First-principles data

1. pristine wurtzite ZnO(10-10), surface Zn atom (bonded to 2 O, and to 2 Cl of the adsorbate; 1.3 Å above the adsorbate-free surface's top heavy atom) beside the adsorbed product of the step TiCl3* → TiCl2* + Cl* (earlier: TiCl4 dissociates at its bond to Cl), coverage = 0.75/nm2: r²SCAN ΔSCF on r²SCAN+rVV10 geometries (remark: its lab check passed, but had no case like this; the product may have lower forms) Zn 2p3/2 chemical shift referenced to the substrate's own Zn 2p3/2 line 1.72 eV, Zn 2p3/2 initial-state shift vs. the substrate line 1.58 eV, screening component of the substrate-referenced zinc 2p3/2 binding-energy shift 0.14 eV
2. bare zinc-blende ZnS(110), surface Zn atom (bonded to 3 S, and to S of the adsorbate; 0.2 Å below the adsorbate-free surface's top heavy atom) beside intact adsorbed EtSH, coverage = 0.82/nm2: PBEsol ΔSCF on r²SCAN+rVV10 geometries (remark: its lab check passed, but had no case like this) Zn 2p3/2 chemical shift referenced to the substrate's own Zn 2p3/2 line -0.10 eV